Formula  Space group  System  Theory  Remark  Result
Ga2ScZr(110) slab  Pmmm  4.8 Å slab  DFT (PBEsol)  -  average nearest-neighbor distance 2.855 Å; film thickness (nucleus to nucleus) 2.525 Å; min. internuclear distance 2.824 Å
CoGeNiSi  -  thin (001)-oriented layer, film thickness ~9 Å, plane indexed on the ordered lattice, Ir replacing the outermost Co atoms  DFT (PBEsol)  -  average nearest-neighbor distance 2.328 Å; distance between the outermost atomic planes 9.177 Å; distance from a substituent to the closest unsubstituted atom of the slab 2.380 Å
Al2Co(10-10) slab  P-3m1  7.1 Å slab  DFT (PBE)  -  average nearest-neighbor distance 2.531 Å; film thickness (nucleus to nucleus) 6.249 Å; min. internuclear distance 2.389 Å
ordered GaTe0.5Se0.5  P-3m1  nanosheet, 1L nanosheet  PBE+D3(BJ)  -  average nearest-neighbor distance 2.514 Å; distance between the outermost atomic planes 4.907 Å; lattice constant a 3.932 Å
CoCu(11-20) slab  P-6m2  3.7 Å slab  DFT (PBEsol)  -  average nearest-neighbor distance 2.313 Å; film thickness (nucleus to nucleus) 2.427 Å; min. internuclear distance 2.128 Å
C3Ta2V(001) slab  Immm  4.6 Å slab  DFT (PBEsol)  -  average nearest-neighbor distance 2.119 Å; film thickness (nucleus to nucleus) 3.020 Å; min. internuclear distance 2.082 Å
AlSiSr(11-20) slab  P-6m2  8.5 Å slab  r2SCAN meta-GGA  -  average nearest-neighbor distance 2.731 Å; film thickness (nucleus to nucleus) 6.822 Å; min. internuclear distance 2.410 Å
zinc-blende BiTl(110) slab  -  7.4 Å slab  DFT (PBE)  -  average nearest-neighbor distance 3.017 Å; film thickness (nucleus to nucleus) 5.484 Å; min. internuclear distance 3.015 Å
ordered Sc0.5In0.5N(110) slab  P4/mmm  9.1 Å slab  DFT (PBEsol)  -  average nearest-neighbor distance 2.215 Å; film thickness (nucleus to nucleus) 6.945 Å; min. internuclear distance 2.143 Å
TaTe2  P63/mmc  nanosheet, 3 monolayers  PBE+D3(BJ)  -  average nearest-neighbor distance 2.784 Å; distance between the outermost atomic planes 16.94 Å; average interlayer spacing 6.614 Å
AuMg3(0001) slab  P63/mmc  17.1 Å slab  DFT (PBE)  -  average nearest-neighbor distance 2.767 Å; film thickness (nucleus to nucleus) 15.56 Å; min. internuclear distance 2.718 Å
antifluorite Mg2Si(110) slab  -  6.7 Å slab  DFT (PBEsol)  -  average nearest-neighbor distance 2.701 Å; film thickness (nucleus to nucleus) 4.656 Å; min. internuclear distance 2.667 Å
BaS3Ta  -  thin (10-10)-oriented layer, thickness ≈ 12 Å, O substituted for the outermost S  DFT (PBE)  -  average nearest-neighbor distance 2.498 Å; distance between the outermost atomic planes 8.994 Å; distance from a substituent to the closest unsubstituted atom of the slab 2.015 Å
SSeTeZn3(11-20) slab  P3m1  8.2 Å slab  DFT (PBE)  -  average nearest-neighbor distance 2.402 Å; film thickness (nucleus to nucleus) 7.106 Å; min. internuclear distance 2.287 Å
BiGe2SbTe5(010) slab  Cm  6.1 Å slab  r2SCAN meta-GGA  -  average nearest-neighbor distance 2.771 Å; film thickness (nucleus to nucleus) 3.488 Å; min. internuclear distance 2.696 Å
C16 NiZr2(101) slab  -  4.0 Å slab  r2SCAN meta-GGA  -  average nearest-neighbor distance 2.498 Å; film thickness (nucleus to nucleus) 2.469 Å; min. internuclear distance 2.420 Å
Re3S4Cl  P-1  sheet, 2 layers  PBE+D3(BJ)  -  average nearest-neighbor distance 2.377 Å; distance between the outermost atomic planes 15.88 Å; average interlayer spacing 7.983 Å
MnP  -  thin (100)-oriented layer, thickness ≈ 8 Å, As substituted for the outermost P  DFT (PBE)  -  average nearest-neighbor distance 2.345 Å; distance between the outermost atomic planes 7.994 Å; distance from a substituent to the closest unsubstituted atom of the slab 2.475 Å
ordered Ga0.5Al0.5P(110) slab  I-42d  5.8 Å slab  DFT (PBEsol)  -  average nearest-neighbor distance 2.338 Å; film thickness (nucleus to nucleus) 4.261 Å; min. internuclear distance 2.317 Å
O4TiW(100) slab  Pmma  3.9 Å slab  DFT (PBEsol)  -  average nearest-neighbor distance 1.848 Å; film thickness (nucleus to nucleus) 2.664 Å; min. internuclear distance 1.752 Å
HgP4(010) slab  P21/c  10.4 Å slab  r2SCAN meta-GGA  -  average nearest-neighbor distance 2.260 Å; film thickness (nucleus to nucleus) 9.536 Å; min. internuclear distance 2.138 Å
GeSbTi(100) slab  P4/nmm  9.2 Å slab  DFT (PBEsol)  -  average nearest-neighbor distance 2.696 Å; film thickness (nucleus to nucleus) 7.426 Å; min. internuclear distance 2.594 Å
B2 MnV(110) slab  -  6.1 Å slab  DFT (PBE)  doubtful  average nearest-neighbor distance 2.443 Å; film thickness (nucleus to nucleus) 4.045 Å; min. internuclear distance 2.404 Å
LaNbO4(001) slab  I41/a  11.7 Å slab  DFT (PBE)  -  average nearest-neighbor distance 1.964 Å; film thickness (nucleus to nucleus) 10.57 Å; min. internuclear distance 1.831 Å